DFT results

- Lu3AlO6 (space group #148): DFT (r2SCAN) shear modulus 80 GPa, Young's modulus 209 GPa
- V12FeSi3 (space group Pmmm): DFT (r2SCAN) shear modulus 100 GPa, Young's modulus 257 GPa
- Ni4Ta2O9 (space group #60): DFT (r2SCAN) magnetic moment 0.00 μB/atom
- Cs3Ag3As2 (space group #166): hybrid DFT (HSE06) theoretical least direct gap 2.10 eV
- Ba3GaO5 (space group #140): PET-OMat corrected by r²SCAN, by classical dynamics at 300 K linear thermal expansion at 300 K in dynamics under a potential corrected by DFT 22.6 10⁻⁶/K
- BaCaNI (space group #166), (01-18) surface plane: r²SCAN+rVV10 ionization potential 3.56 eV
- Y3Ni4As4 (space group #71): DFT (r2SCAN) density 7.34 g/cm³, energy above competing phases 97 meV/atom, cohesive energy 4.84 eV/atom, states at Fermi level 0.35 per eV per atom
- LiMgSbO4 (space group Imma): derived from diffusion Monte Carlo on cohesion (with LDA's fixed nodes) and from the RPA on formation and cohesion (on r²SCAN's orbitals) shortfall of the RPA's cohesive energy 0.23 eV per atom
- CuBeGaSe3 (space group #8), compare: mixture: RPBE against the same mixture relaxed again energy in RPBE above the mixture of its competing phases 31 meV per atom
- ScNi3Ge2 (space group #194): DFT (r2SCAN) magnetic moment 0.00 μB/atom
- Li3LaS3 (space group #148): r²SCAN, harmonic lowest optical phonon at Γ (negative if imaginary) by r2SCAN 91 cm⁻¹, highest phonon at Γ without the LO shift by r2SCAN 404 cm⁻¹, lowest phonon among the waves that double the cell (negative if imaginary) by r2SCAN 58 cm⁻¹, most imaginary phonon (negative, or 0 if there is none) by r2SCAN 0 cm⁻¹, top of the phonon spectrum by r2SCAN 450 cm⁻¹, mean phonon frequency by r2SCAN 238 cm⁻¹
- A15 Ti3Hg, (111) surface plane: DFT (r2SCAN) surface energy 2.02 J/m2